Crystal	System	Theory	Remark	Result
Ru(dmpd)2 adsorbed on Ru(10-15) precovered with 5.9 NH per nm²	1.69 nm² cell, dmpd: 2,4-dimethylpentadienyl	rev-vdW-DF2	this method missed its lab check on clean surfaces; the layer rearranges into a higher form than its reference, and a lower one may exist; the search may have missed a lower arrangement of the layer	adsorption energy (negative if bound) -1.74 eV
Rh(hfac)(CO)2 adsorbed on Rh(111) precovered with 23.5 B per nm²	1.57 nm² cell, hfac: hexafluoroacetylacetonate	RPBE//rev-vdW-DF2	the same calculation in rev-vdW-DF2 missed its lab check on clean surfaces; the surface itself rearranges; the layer has a lower arrangement that the search missed; the search may have missed a lower arrangement of the layer	adsorption energy (negative if bound) -1.24 eV; change in adsorption energy from the clean surface (positive if weaker) -0.84 eV
H2O adsorbed on Mo(110) precovered with 1.1 PhMe per nm²	surface cell area 1.75 nm²	r2SCAN+rVV10//rev-vdW-DF2	the same calculation in rev-vdW-DF2 missed its lab check on clean surfaces	adsorption energy (negative if bound) -0.73 eV
H2 adsorbed on Ir(111) already carrying 7.8 NH adsorbates per square nanometre	surface cell area 1.03 nm²	r2SCAN+rVV10//rev-vdW-DF2	the same calculation in rev-vdW-DF2 missed its lab check on clean surfaces; the layer rearranges into a lower form than its reference	adsorption energy (negative if bound) -0.13 eV; change in adsorption energy from the clean surface (positive if weaker) -0.08 eV
AsH3 on non-crystalline HfO2 with 6.7 F per nm²	molecular adsorption, coverage 0.84 nm⁻²	rev-vdW-DF2//r2SCAN+rVV10	not checked against measurements; one small patch, and a learned potential made the glass; the surface is metastable, as it has a lower form; a bond of the surface opens	adsorption energy (negative if bound) -0.58 eV
Al(N(CH3)2)3 adsorbed on Al-terminated θ-CuAl2(001) precovered with 6.6 I per nm²	surface cell area 1.83 nm²	rev-vdW-DF2	this method missed its lab check on clean surfaces	adsorption energy (negative if bound) -0.75 eV
MoO2Cl2 adsorbed on GaAs(100)-(2×2), ending in As-S pairs	coverage 0.78 per nm², intact	RPBE-D3//r2SCAN+rVV10	not checked against measurements	adsorption energy (negative if bound) -0.68 eV
SiMe3Cl adsorbed on Si(111), with one OH on each top Si atom	molecular adsorption, coverage 0.87 nm⁻²	r2SCAN+rVV10	not checked against measurements; an idealized termination	adsorption energy (negative if bound) -0.42 eV